First-principles data

Ta-Mo compound Ta$_{3}$Mo$_{5}$ [Imm2], +1% isotropic strain within the (100) plane by EAM (force field) => cell volume per atom 16.6 Å³ per atom